{"compound": "ScAuSn", "space_group": "P63/mmc", "method": "HSEsol", "calculated band gap [eV]": 0.00}
{"compound": "vanadium tungsten sulfide VWS4", "space_group": "C2/m, #12", "method": "r2SCAN+D3(BJ)", "density of states within about 0.4 eV of the Fermi level [states/eV per atom]": 0.444}
{"compound": "intermetallic Mg4PdHg2", "space_group": "R-3m, #166", "method": "r2SCAN meta-GGA", "volume [Å³/atom]": 20.3}
{"compound": "D022 vanadium trialuminide", "space_group": "I4/mmm, #139", "method": "PBEsol+DMFT", "largest lasting moment of a d shell in the paramagnet [μB]": 0.151, "largest instantaneous moment of a d shell [μB]": 1.843, "mass enhancement of the quasiparticles": 1.253}
{"compound": "ordered Ge1.5Si1.5N4", "space_group": "R3, #146", "system": "-0.75% biaxial strain in the (0001) plane", "method": "DD-r2SCANH", "calculated smallest direct gap [eV]": 5.452}
{"compound": "Hg4Cd2S3Se3", "space_group": "Cm, #8", "system": "-0.8% biaxial strain in the (100) plane", "method": "PET-MAD-S 1.6 (machine-learned potential)", "volume [Å³/atom]": 27.5}
{"compound": "RuMn2C6P6", "space_group": "P-31m, #162", "method": "GGA-PBEsol", "density of states within about 0.4 eV of the Fermi level [states/eV per atom]": 0.445, "largest spin moment on one atom [μB]": 3.278}
{"compound": "manganese molybdenum phosphide MnMoP2", "space_group": "P6_3/mmc, #194", "method": "GGA-PBEsol", "calculated band gap [eV]": 0.00}